First-principles data

decomposition of adsorbed Mo(PF2)2(PF3) to adsorbed Mo(PF2)(PF3) and adsorbed PF2 on the Mo(110) surface
functional: harmonic transition-state theory on rev-vdW-DF2
remark: this method missed its lab check on barriers; further bonds break past the saddle
log10 of the backward rate constant in s⁻¹ (300 °C, per site at unit coverages): 6.3

reaction RuF* → Ru* + F* on Ru(0001) precovered with 7.9 SiF per nm², slab cell with a surface area of 1.02 nm²
functional: harmonic transition-state theory on r2SCAN+rVV10//rev-vdW-DF2
remark: the same calculation in rev-vdW-DF2 missed its lab check on clean surfaces' barriers; the layer has a lower arrangement that the search missed; the barrier may be too high, as the path starts above the reactants' lowest state; counts from the reactant's rearranged layer; the top may be too high, as its layer is in a higher form than the reactant's; the search may have missed a lower arrangement of the layer; a lower path, on which other bonds change too, may exist
log10 of the backward rate constant in s⁻¹ (300 °C, per site at unit coverages): -2.9

the reaction CHC* → CH* + C* on Al-terminated θ-CuAl2(001)
functional: harmonic transition-state theory on RPBE//rev-vdW-DF2
log10 of the backward rate constant in s⁻¹ (300 °C, per site at unit coverages): -0.7

reaction of adsorbed Al(CH3CH(CH2)CH3)3 with adsorbed TiF4 to form adsorbed Al(CH3CH(CH2)CH3)3F and TiF3 on the Al-terminated (110) surface of γ-TiAl
functional: harmonic transition-state theory on RPBE//rev-vdW-DF2
remark: may include the slab's own magnetism; a lower path, on which other bonds change too, may exist; a much lower path may exist; further bonds break past the saddle
log10 of the backward rate constant in s⁻¹ (300 °C, per site at unit coverages): -5.9

the reaction Ti(CH3)Cl2* → TiCl2* + CH3* on Si-terminated C49-TiSi2(021) (axes a < c < b)
functional: harmonic transition-state theory on r2SCAN+rVV10//rev-vdW-DF2
remark: the same calculation in rev-vdW-DF2 missed its lab check on barriers
log10 of the backward rate constant in s⁻¹ (300 °C, per site at unit coverages): 3.9

the reaction Mo(N(CH3)2)3(NH3)* → Mo(N(CH3)2)3* + NH3* on Mo/N-terminated β-Mo2N(001)
functional: harmonic transition-state theory on optB88-vdW//rev-vdW-DF2
remark: the same calculation in rev-vdW-DF2 missed its lab check on barriers; the program warned about an electronic state
log10 of the backward rate constant in s⁻¹ (300 °C, per site at unit coverages): -3.3

the reaction H2* → 2 H* on Rh(111) precovered with 2.5 (Cp) per nm², 1.57 nm² cell
functional: harmonic transition-state theory on r2SCAN+rVV10//rev-vdW-DF2
remark: the same calculation in rev-vdW-DF2 missed its lab check on clean surfaces' barriers; the slab's lower magnetic state isn't used
log10 of the backward rate constant in s⁻¹ (300 °C, per site at unit coverages): 7.2
log10 of the reaction probability per collision from the gas (300 °C, if the layer doesn't block it): 0.0

AlHF* → AlF* + H* on Al/Co-terminated CoAl(110)
functional: harmonic transition-state theory on r2SCAN+rVV10//rev-vdW-DF2
remark: the same calculation in rev-vdW-DF2 missed its lab check on barriers; the slab's lower magnetic state isn't used
log10 of the backward rate constant in s⁻¹ (300 °C, per site at unit coverages): 11.9

dissociation step *CH3CH(CH2)NC(CH2)NC(CH3)CH3 → *CH3CH(CH2)NC(CH2)N + *CH3CCH3 on the (111) facet of NiSi terminated by both Ni and Si
functional: harmonic transition-state theory on optB88-vdW//rev-vdW-DF2
remark: the same calculation in rev-vdW-DF2 missed its lab check on barriers
log10 of the backward rate constant in s⁻¹ (300 °C, per site at unit coverages): 4.9

Ti(NH3)Cl2* → Ti(NH3)Cl* + Cl* on N/Ti-terminated TiN(100)
functional: harmonic transition-state theory on r2SCAN+rVV10//rev-vdW-DF2
remark: the same calculation in rev-vdW-DF2 missed its lab check on barriers; a lower minimum than the products' lies just after the saddle
log10 of the backward rate constant in s⁻¹ (300 °C, per site at unit coverages): 12.7

CO2* → CO* + O* on Si-terminated tetragonal MoSi2(112) with 12.1 O/nm² preadsorbed, slab cell with a surface area of 1.24 nm²
functional: harmonic transition-state theory on r2SCAN+rVV10//rev-vdW-DF2
remark: the same calculation in rev-vdW-DF2 missed its lab check on clean surfaces' barriers; the surface itself rearranges; the layer rearranges into a higher form than its reference, and a lower one may exist; the layer has a lower arrangement that the search missed; the barrier may be too high, as the path starts above the reactants' lowest state; may include a further rebuilding of the surface
log10 of the backward rate constant in s⁻¹ (300 °C, per site at unit coverages): -2.3

Al(CH3CH(CH2)CH3)3Cl* → Al(CH3CH(CH2)CH3)2Cl* + CH3CH(CH2)CH3* on the Al/Rh-terminated RhAl(110) surface
functional: harmonic transition-state theory on r2SCAN+rVV10//rev-vdW-DF2
remark: the same calculation in rev-vdW-DF2 missed its lab check on barriers; an adsorbate has partly split
log10 of the backward rate constant in s⁻¹ (300 °C, per site at unit coverages): -0.2

the reaction SiH2F* → SiHF* + H* on Ir(211)
functional: harmonic transition-state theory on optB88-vdW//rev-vdW-DF2
remark: the same calculation in rev-vdW-DF2 missed its lab check on barriers; the saddle is mainly another motion than the bond's breaking
log10 of the backward rate constant in s⁻¹ (300 °C, per site at unit coverages): 0.5

Nb(CH2)(CH3)2Cl2(ads) → Nb(CH3)2Cl2(ads) + CH2(ads) on NbSi2(10-12) with Si termination
functional: harmonic transition-state theory on RPBE//rev-vdW-DF2
remark: the surface itself rearranges; the barrier may be far too high, as the path may not begin at the reactant's lowest pose
log10 of the backward rate constant in s⁻¹ (300 °C, per site at unit coverages): -1.7

decomposition of adsorbed Zn(C2H5)F to adsorbed ZnF and adsorbed C2H5 on the W(110) surface
functional: harmonic transition-state theory on optB88-vdW//rev-vdW-DF2
remark: the same calculation in rev-vdW-DF2 missed its lab check on barriers; no saddle, as the path falls straight to the products; further bonds break past the saddle
log10 of the backward rate constant in s⁻¹ (300 °C, per site at unit coverages): 8.4
log10 of the reaction probability per collision from the gas (300 °C): 0.0

the reaction SiBrCl3* → SiCl3* + Br* on Si-terminated Mo3Si(110)
functional: harmonic transition-state theory on RPBE//rev-vdW-DF2
remark: DFT didn't follow the whole path
log10 of the backward rate constant in s⁻¹ (300 °C, per site at unit coverages): -0.6
log10 of the reaction probability per collision from the gas (300 °C): -11.4

dissociation step *Hf(NH)Cl3 → *HfCl3 + *NH on the (100) facet of HfN terminated by both Hf and N
functional: harmonic transition-state theory on optB88-vdW//rev-vdW-DF2
remark: the same calculation in rev-vdW-DF2 missed its lab check on barriers; the program warned about an electronic state; only an estimate, as no saddle converged
log10 of the backward rate constant in s⁻¹ (300 °C, per site at unit coverages): 9.9

the reaction Ti(CH3)Br3* + H* → TiBr3* + CH4* on Al-terminated Al3Ti(110)
functional: harmonic transition-state theory on r2SCAN+rVV10//rev-vdW-DF2
remark: the same calculation in rev-vdW-DF2 missed its lab check on barriers; may include the slab's own magnetism; the program warned about an electronic state
log10 of the backward rate constant in s⁻¹ (300 °C, per site at unit coverages): -0.7